First-principles data

Task: estimate the MACE-MPA-0 (machine-learned potential) result for Cr3Sr2As2O2 (I-4m2).
Answer: volume 17.5 Å³/atom